MACE-MPA-0 (machine-learned potential) predicts that AlGaO2 (Cc) has a mixing energy relative to GaO and AlO in the Imm2 structure of -42.35 meV atom⁻¹.